Computed values

DFT (r2SCAN) run on Al3Pu(BO3)4 [C2] finished: formation energy = -3.02 eV/atom
hybrid DFT (HSE06) run on Cs2AmNb2O7 [Cmcm] finished: calculated band-gap energy = 0.00 eV
r²SCAN+U run on Zr3TiF15 [No. 15] finished: net spin moment = 0.05 μB per atom
DFT (r2SCAN) run on Ca2Pt5InAl2 [No. 127] finished: calculated band-gap energy = 0.00 eV